| crystal | space group | system | method | remark | result |
|---|---|---|---|---|---|
| α-quartz SiO2 | P3_221 | boron-hydrogen pair (B_Si–H_i), total spin moment of 1 μB in the -1 charge state and 0 μB in the -2 charge state | hybrid DFT (HSE06) | one charge is never the lowest (negative U); it has rearranged away from the named sites; the pair isn't bound at some charges; one vibration describes it poorly; such values missed their lab check | S (q = -1, from the q = -2 geometry) 70; ħω_eff, charge state q = -1, along the -1/-2 configuration coordinate 34 meV; S (q = -2, from the q = -1 geometry) 41; ħω_eff, charge state q = -2, along the -1/-2 configuration coordinate 65 meV; PL FWHM (0 K, hole capture, initial charge -2) 0.73 eV |
| reaction CH3OH* + Br* → CH3O* + HBr* on the Mo(110) surface | - | - | harmonic transition-state theory on optB88-vdW//rev-vdW-DF2 | the same calculation in rev-vdW-DF2 missed its lab check on barriers | log10 k_fwd (s⁻¹ per site, unit coverages) at 200 °C 0.3; log10 k_fwd (s⁻¹ per site, unit coverages) at 300 °C 2.4; log10 k_fwd (s⁻¹ per site, unit coverages) at 400 °C 3.9; log10 of the reverse rate coefficient in s⁻¹ per surface site at 300 °C, for unit coverages of the reacting species 10.1 |
| the reaction cyclo[CH(SiI2)CHCHCHCH]* → (Cp)* + SiI2* on Si-terminated PtSi(011) (axes b < a < c) | - | - | harmonic transition-state theory on r²SCAN+rVV10//rev-vdW-DF2 | the same calculation in rev-vdW-DF2 missed its lab check on barriers | log10(k_f/s⁻¹) at 200 °C 0.6; log10(k_f/s⁻¹) at 300 °C 2.8; log10(k_f/s⁻¹) at 400 °C 4.5; log10 of the reverse rate coefficient in s⁻¹ per surface site at 300 °C, for unit coverages of the reacting species 7.4 |
| gas-phase EI fragmentation pathway CFBr2 + e⁻ → CBr2 + F⁺ + 2e⁻ | - | - | r²SCAN-D4//ωB97X-D3(BJ) | not checked against measurements | thermodynamic energy threshold E_thr at 0 K 21.93 eV |
| CH* → C* + H* on Ni/Si-terminated NiSi(111) | - | - | harmonic transition-state theory on r²SCAN+rVV10//rev-vdW-DF2 | the same calculation in rev-vdW-DF2 missed its lab check on barriers; the surface itself rearranges | log10 of the reverse rate coefficient in s⁻¹ per surface site at 300 °C, for unit coverages of the reacting species -0.4 |
| amorphous In-Ga-Zn oxide (In:Ga:Zn = 10:1:1) | - | O atom (bonded to 3 In; 2.75 Å from the defect) at interstitial H (charge -1; as H on metal; nearest metals In at 1.8 Å, In at 2.7 Å, In at 2.7 Å, In at 3.1 Å and In at 3.1 Å) | LAK on r²SCAN geometries | such values missed their lab check; a learned potential made the glass; usually not the lowest form at this charge | oxygen-17 quadrupolar coupling C_Q 3.67 MHz |
| bare anatase TiO2(101) | - | ordered monolayer of the phosphonic acid C12H11O3P (R-PO(OH)2 → RPO3H* + H*, R = biphenyl-4-yl, H* on a surface anion), 2.58 molecules per nm², 1 per cell | r²SCAN+rVV10 on rev-vdW-DF2 geometries | this kind of calculation missed its lab check; such changes were mostly too negative | WF shift vs. uncoated substrate (flat-band vacuum-level step) -1.82 eV |
| excess K atom in non-crystalline WO3 | - | E_F halfway between the valence and conduction band edges | PBEsol on r²SCAN geometries | not checked against measurements; a learned potential made the glass | equilibrium charge state 1 e |